Simulation summary

Crystal, Symmetry, System, Functional, Remark, Result
Pt2Si3, P63/mmc, -, AM05, -, mean density of states in a window of roughly ±0.2 eV centred on E_F 0.285 states/eV per atom
CoCu3Ti4, I4mm, "(001) biaxial strain, ε = +1.6%", LDA, -, mean density of states in a window of roughly ±0.2 eV centred on E_F 0.914 states/eV per atom
NbNiSi, Imm2, -, BEEF-vdW, -, mean density of states in a window of roughly ±0.2 eV centred on E_F 0.512 states/eV per atom; relative total energy (Pnma phase taken as zero) 81.98 meV atom⁻¹
CCa2Ni6Sn, R-3m, -, N12, -, mean density of states in a window of roughly ±0.2 eV centred on E_F 0.547 states/eV per atom
InPd4SbSn2, I4/mmm, keeping the Au4InSn2Sb lattice, r²SCAN, doubtful, mean density of states in a window of roughly ±0.2 eV centred on E_F 0.595 states/eV per atom
Au5La, P6/mmm, -, PBEsol, -, mean density of states in a window of roughly ±0.2 eV centred on E_F 0.484 states/eV per atom; Voigt–Reuss–Hill shear modulus 35.11 GPa; VRH Young's modulus 96.75 GPa; elastic stiffness c11 190.7 GPa; elastic stiffness c12 105.1 GPa; elastic stiffness c13 99.38 GPa
eta-AuSn4, Ccce, +1% biaxial strain in the (001) plane, r²SCAN, -, mean density of states in a window of roughly ±0.2 eV centred on E_F 0.421 states/eV per atom; elastic strain energy 1.718 meV atom⁻¹; avg. in-plane stress (+ = tension) 0.901 GPa
Cu2InTa, P4/mmm, -, PBEsol+SOC, -, mean density of states in a window of roughly ±0.2 eV centred on E_F 0.432 states/eV per atom
Sb2Zn3, C2/m, "+2.4% equibiaxial strain in (010), other strain components zero", r²SCAN, "doubtful: the average over energy may be far from the value at the Fermi level itself, and can even change the other way", mean density of states in a window of roughly ±0.2 eV centred on E_F 0.025 states/eV per atom
AgAs2Ca, P4/nmm, -, vdW-DF-cx, -, mean density of states in a window of roughly ±0.2 eV centred on E_F 0.587 states/eV per atom
Ag8Cd, I4/mmm, -, BEEF-vdW, -, mean density of states in a window of roughly ±0.2 eV centred on E_F 0.308 states/eV per atom
CsMg2Pb2As3, Pmmm, -, revTPSS, -, mean density of states in a window of roughly ±0.2 eV centred on E_F 0.135 states/eV per atom
MoAu4Ni3, I4/mmm, at 6 GPa, PBEsol, -, mean density of states in a window of roughly ±0.2 eV centred on E_F 1.316 states/eV per atom; spin polarisation in the vicinity of the Fermi level -9.15 %; max. atomic spin moment m_s 0.135 μ_B
NbV5W4, P4/mmm, -, r²SCAN+rVV10, doubtful, mean density of states in a window of roughly ±0.2 eV centred on E_F 0.974 states/eV per atom
ZrNi2Si, P63/mmc, -, SCAN, doubtful: the differences between the cells may be largely numerical noise or rounding, mean density of states in a window of roughly ±0.2 eV centred on E_F 0.673 states/eV per atom
Se, C2/m, at 6 GPa, r²SCAN+D3(BJ), doubtful, mean density of states in a window of roughly ±0.2 eV centred on E_F 0.454 states/eV per atom